Compound & Symmetry & System & Theory & Remark & Result \\
\hline
substrate-free 1L-GaSe with one adsorbed Cl atom & - & - & HSE06 & such sites, shapes and spins missed their lab check & Bader charge of Cl for the defect in charge state 0 -0.61 e; spin magnetic moment per supercell, charge state -1 0.0 Bohr magnetons; nearest-neighbor Cl–Ga distance in charge state -1 2.21 Å; vertical distance of Cl above the outermost atomic plane, charge -1 2.71 Å; Bader charge of Cl for the defect in charge state -1 -0.64 e \\
molybdenite (molybdenum disulphide) & P63/mmc, No. 194 & Cl_S & r²SCAN+rVV10 & this charge state isn't settled & net atomic charge of Cl from Bader analysis, defect charge state -1 -0.58 e \\
zirconium orthosilicate & I41/amd, No. 141 & Cl_O & r2SCAN & - & net atomic charge of Cl from Bader analysis, defect charge state +1 -0.75 e; net atomic charge of Cl from Bader analysis, defect charge state -1 -0.64 e \\
B-niobium(V) oxide & - & Cl_O, 8f site, 2-fold Nb coordination, ⟨d⟩ = 1.94 Å & r2SCAN & - & net atomic charge of Cl from Bader analysis, defect charge state +1 -0.57 e \\
bixbyite indium(III) oxide & Ia-3, No. 206 & Cl_O & r2SCAN & - & net atomic charge of Cl from Bader analysis, defect charge state +1 -0.64 e \\
WO3 & P21/c & interstitial Cl & r2SCAN & - & net atomic charge of Cl from Bader analysis, defect charge state +3 1.16 e; net atomic charge of Cl from Bader analysis, defect charge state +1 0.30 e; net atomic charge of Cl from Bader analysis, defect charge state -1 -0.50 e \\
tetragonal PbTiO3 & P4mm & interstitial Cl & r2SCAN & the guest may have taken a host atom's site & net atomic charge of Cl from Bader analysis, defect charge state +1 -0.67 e; net atomic charge of Cl from Bader analysis, defect charge state -1 -0.68 e \\
zinc-blende GaP & F-43m & interstitial Cl & r2SCAN & - & net atomic charge of Cl from Bader analysis, defect charge state +1 -0.59 e; net atomic charge of Cl from Bader analysis, defect charge state -1 -0.75 e \\
trigonal tellurium & - & Cl_Te & r²SCAN+rVV10 & - & net atomic charge of Cl from Bader analysis, defect charge state +1 -0.57 e; net atomic charge of Cl from Bader analysis, defect charge state 0 -0.57 e; net atomic charge of Cl from Bader analysis, defect charge state -1 -0.58 e \\
Cl occupying one N lattice site in an orthorhombic-phase Hf0.5Zr0.5O2 stack with TiN(111) top and bottom electrodes and excess O at an areal density of 5.6 nm⁻² & - & located in the electrode at a distance of 0.9 Å from interface #1, CN = 6 (Ti), areal concentration 6.3×10¹³ cm⁻² & HSE06 & one site in one model; run without spin & net atomic charge of Cl from Bader analysis -0.91 e \\